{"compound": "reaction SiH₂Cl₂* → SiH₂Cl* + Cl* on Co/Si-terminated CoSi(100) precovered with 1.9 (EtCp) per nm²", "system": "supercell area of 1.56 nm²", "method": "rev-vdW-DF2", "remark": "this method missed its lab check on clean surfaces' barriers; the barrier may be too high, as the path starts above the reactants' lowest state", "reverse activation barrier from the separately adsorbed products [eV]": 0.77, "energy of the transition state relative to the gas-phase reactant [eV]": -1.10}
{"compound": "H₂O* → OH* + H* on Ru(101̄5) precovered with 5.9 C₂H₅/nm²", "system": "supercell area of 1.35 nm²", "method": "r2SCAN+rVV10//rev-vdW-DF2", "remark": "the same calculation in rev-vdW-DF2 missed its lab check on clean surfaces' barriers; the layer rearranges into a lower form than its reference; the layer has a lower arrangement that the search missed; the search may have missed a lower arrangement of the layer", "reverse activation barrier from the separately adsorbed products [eV]": 1.34}
{"compound": "Si₂H₆* + Br* → SiH₃SiH₂* + HBr* step on Si-terminated Mo₃Si(110) bearing a Br precoverage of 7.4 atoms per nm²", "system": "supercell area of 1.35 nm²", "method": "rev-vdW-DF2", "remark": "this method missed its lab check on clean surfaces' barriers; the layer rearranges into a higher form than its reference, and a lower one may exist; an adsorbed state may be short-lived; the barrier may be too low, as DFT didn't follow the whole path", "reverse activation barrier from the separately adsorbed products [eV]": 1.08}
{"compound": "reaction SiH₂Cl₂* → SiH₂Cl* + Cl* on Si-terminated NbSi₂(101̄2) precovered with 7.8 CH₃O per nm²", "system": "supercell area of 1.53 nm²", "method": "rev-vdW-DF2", "remark": "this method missed its lab check on clean surfaces' barriers; the surface itself rearranges; the layer rearranges into a higher form than its reference, and a lower one may exist; only an estimate, as no saddle converged; further bonds break past the saddle", "reverse activation barrier from the separately adsorbed products [eV]": 1.17, "energy of the transition state relative to the gas-phase reactant [eV]": 1.23}
{"compound": "reaction SiH₂I₂* → SiH₂I* + I* on Si-terminated NiSi₂(111) precovered with 1.7 PF₃ per nm²", "system": "supercell area of 1.15 nm²", "method": "RPBE//rev-vdW-DF2", "remark": "an adsorbed state may be short-lived; only an estimate, as no saddle converged", "reverse activation barrier from the separately adsorbed products [eV]": 1.55}
{"compound": "elementary step *SiH₂I₂ → *SiH₂I + *I on Si-terminated C54-TiSi₂(111) in the presence of 3.7 preadsorbed N(CH₃)₂ per nm²", "system": "supercell area of 1.36 nm²", "method": "RPBE//rev-vdW-DF2", "remark": "the layer rearranges into a higher form than its reference, and a lower one may exist", "reverse activation barrier from the separately adsorbed products [eV]": 0.89}
{"compound": "reaction SiCH3* + H* → CH4* + Si* on Si-terminated tetragonal MoSi2(112) precovered with 14.5 O per nm²", "system": "supercell area of 1.24 nm²", "method": "RPBE//rev-vdW-DF2", "remark": "the surface itself rearranges; the layer rearranges into a higher form than its reference, and a lower one may exist; the layer has a lower arrangement that the search missed; may include a further rebuilding of the surface", "reverse activation barrier from the separately adsorbed products [eV]": 2.06}
{"compound": "SiH₃CH₃* → CH₃* + SiH₃* step on a mixed Ni/Si-terminated NiSi(111) slab carrying 1.3 co-adsorbed iPr-amd per nm²", "system": "1.54 nm² cell, iPr-amd: N,N'-diisopropylacetamidinate", "method": "optB88-vdW//rev-vdW-DF2", "remark": "the same calculation in rev-vdW-DF2 missed its lab check on clean surfaces' barriers; only an estimate, as no saddle converged", "reverse activation barrier from the separately adsorbed products [eV]": 2.26, "energy of the transition state relative to the gas-phase reactant [eV]": 0.86}
{"compound": "the reaction Si2H6* → SiH3SiH2* + H* on Ir(111) precovered with 2.5 Me-amd per nm²", "system": "1.61 nm² cell, Me-amd: N,N'-dimethylacetamidinate", "method": "r2SCAN+rVV10//rev-vdW-DF2", "remark": "the same calculation in rev-vdW-DF2 missed its lab check on clean surfaces' barriers; a bond is so stretched that an adsorbate may be little more than its pieces; the saddle is mainly another motion than the bond's breaking; further bonds break past the saddle", "reverse activation barrier from the separately adsorbed products [eV]": 2.70}
{"compound": "reaction SiH4* + Cl* → SiH3* + HCl* on Si-terminated IrSi(011) (axes b < a < c) precovered with 8.9 Cl per nm²", "system": "supercell area of 1.57 nm²", "method": "rev-vdW-DF2", "remark": "this method missed its lab check on clean surfaces' barriers; DFT didn't follow the whole path", "reverse activation barrier from the separately adsorbed products [eV]": 1.44, "energy of the transition state less that on the clean surface, both relative to the gas [eV]": 0.39}
{"compound": "decomposition of Al(CH₃)₃* to Al(CH₃)₂* + CH₃* on acac-covered Al/Ni-terminated NiAl(110) at 2.4 acac/nm²", "system": "1.64 nm² cell, acac: acetylacetonate", "method": "optB88-vdW//rev-vdW-DF2", "remark": "the same calculation in rev-vdW-DF2 missed its lab check on clean surfaces' barriers", "reverse activation barrier from the separately adsorbed products [eV]": 0.89}
{"compound": "H loss from adsorbed AlH(CH₃)₂ to give Al(CH₃)₂* and H* on the Al/Sc termination of Al₃Sc(111) after preadsorption of 8.6 Cl atoms nm⁻²", "system": "supercell area of 1.16 nm²", "method": "rev-vdW-DF2", "remark": "this method missed its lab check on clean surfaces' barriers; the layer rearranges into a higher form than its reference, and a lower one may exist; the saddle has no imaginary mode on a rigid slab", "reverse activation barrier from the separately adsorbed products [eV]": 0.37}